Calculated properties

With r2SCAN, we obtain for tetragonal AgAcOSe (P4/nmm, tetragonal) (+0.5% biaxial strain in the (110) plane) a strain normal to the (110) plane of -0.368 %.

With GLLB-SC, we obtain for NaCl-type magnesium selenide (-3% uniaxial strain along [111]) a theoretical smallest direct gap of 4.345 eV. In experiments on unstrained MgSe (zinc blende, F-43m), the band gap is 4.05 eV (300 K).

Calculations on rhombohedral ordered Ge0.25Si0.75 (R-3, rhombohedral) (+1% biaxial strain in the (0001) plane) with GFN1-xTB (tight binding) yield a volume of 21 Å³/atom.

With PBEsol, we obtain for cubic Hf-Mo-Co compound HfMoCo4 (F-43m, cubic) a Drude plasma energy (mean over directions) of 2.958 eV, a resistivity times mean free path, ρλ (mean over directions) of 9.696 10⁻¹⁶ Ω m², a Poisson's ratio (Hill average) of 0.300, a longitudinal speed of sound in a polycrystal of 5.957 km/s, a transverse speed of sound in a polycrystal of 3.181 km/s and an elastic Debye temperature of 458.8 K.